Formula & Case & Theory & Remark & E$_{des}$ of the etch product [eV] \\
\hline
alpha-AlF$_3$ (01$\bar{1}$2), 5-fold coordinated site & reaction Al(CO)2* + 3 F* → Al vacancy + AlF3(CO)2(g) at a top Al atom (originally bonded to 5 F), surface area of 1.92 nm² per cell & HSE06-D3(BJ)//r2SCAN+rVV10 & not checked against measurements; a state may be metastable & 3.12 \\
Cl-terminated ($\bar{1}$11) surface of monoclinic HfO$_2$ with 9.2 Cl atoms per nm² & reaction Hf(acac)2* + 2 Cl* → Hf vacancy + HfCl2(acac)2(g) at a top Hf atom (originally bonded to 4 O and 3 Cl), surface area of 1.31 nm² per cell & RPBE//r2SCAN+rVV10 & not checked against measurements; includes the strain of a crowded layer; may include a rearrangement of the surface & -1.36 \\
fluorinated wurtzite ZnO(10-10), with 11.9 F per nm² & reaction Zn(CH3CN)2* + 2 F* → Zn vacancy + ZnF2(CH3CN)2(g) at a top Zn atom (originally bonded to 4 F and 1 O), 1.34 nm² cell & rev-vdW-DF2//r2SCAN+rVV10 & not checked against measurements; the surface is metastable, as it has a lower form & 2.80 \\
MgCl$_2$(10$\bar{1}$4) & reaction Mg(NH2)* + Cl* → Mg vacancy + MgCl(NH2)(g) at a top Mg atom (originally bonded to 5 Cl), surface area of 1.56 nm² per cell & RPBE//r2SCAN+rVV10 & not checked against measurements & 2.52 \\
(111)-oriented bixbyite In$_2$O$_3$ with a clean surface & reaction In(HCOO)3* + 3 H* (on O) → In vacancy holding 3 H + In(HCOO)3(g) at a top In atom (originally bonded to 5 O), surface area of 1.78 nm² per cell & r2SCAN+rVV10 & not checked against measurements; a state may be metastable; the last uptake includes an O atom's return to its site & 3.91 \\
fluorinated α-Al2O3(0001), with 10.2 F per nm² & reaction Al(Me2amd)* + 2 F* → Al vacancy + AlF2(Me2amd)(g) (Me2amd = N,N'-dimethylacetamidinate) at a top Al atom (originally bonded to 3 F and 3 O), in a rebuilt form of the surface, 1.37 nm² cell & RPBE//r2SCAN+rVV10 & not checked against measurements; the starting site has a lower form; the surface has many rebuilt forms, and lower ones may exist & 2.71 \\
HfF$_4$(100) & reaction Hf(tfac)* + 3 F* → Hf vacancy + HfF3(tfac)(g) (tfac = trifluoroacetylacetonate) at a top Hf atom (originally bonded to 6 F), surface area of 1.52 nm² per cell & HSE06-D3(BJ)//r2SCAN+rVV10 & not checked against measurements & 3.96 \\
HfF$_4$(100) & reaction HfBr2* + 2 F* → Hf vacancy + HfF2Br2(g) at a top Hf atom (originally bonded to 6 F), surface area of 1.52 nm² per cell & ωB97M-V//r2SCAN+rVV10 & not checked against measurements; a state may be metastable & 3.49 \\
F-terminated β-Ga$_2$O$_3$(010) (11.6 F/nm²) & reaction Ga(NMe2)* + 2 F* → Ga vacancy + GaF2(NMe2)(g) at a top Ga atom (originally bonded to 3 F and 2 O), surface area of 1.37 nm² per cell & RPBE//r2SCAN+rVV10 & not checked against measurements; the surface is metastable, as it has a lower form & 2.51 \\
fluorinated anatase TiO$_2$(101) with an F coverage of 10.3 nm⁻² & reaction Ti(acac)3* + F* → Ti vacancy + TiF(acac)3(g) at a top Ti atom (originally bonded to 4 O and 2 F), surface area of 1.16 nm² per cell & HSE06-D3(BJ)//r2SCAN+rVV10 & not checked against measurements; a state may be metastable; crowded by its periodic images & 3.69 \\
ZrO$_2$($\bar{1}$11) (monoclinic, fluorinated surface, 18.0 F/nm²) & reaction Zr(NMe2)3* + F* → Zr vacancy + ZrF(NMe2)3(g) at a top Zr atom (originally bonded to already come out onto the surface, 6.4 Å from its site, and has 6 F), rebuilt surface, 1.33 nm² simulation cell & r2SCAN+rVV10 & not checked against measurements; includes a rearrangement of the surface; the surface has many rebuilt forms, and lower ones may exist; the surface is metastable, as it has a lower form & 2.77 \\
ScF3(100) at its fivefold site & reaction Sc(HCOO)* + 2 F* → Sc vacancy + ScF2(HCOO)(g) at a top Sc atom (originally bonded to 5 F), 1.62 nm² cell & r2SCAN+rVV10 & not checked against measurements; the vacancy's form may be peculiar to r2SCAN+rVV10 & 5.78 \\
β-ZrF$_4$(100) surface & reaction ZrH* + 3 F* → Zr vacancy + ZrHF3(g) at a top Zr atom (originally bonded to 6 F), surface area of 1.54 nm² per cell & HSE06-D3(BJ)//r2SCAN+rVV10 & not checked against measurements & 3.07 \\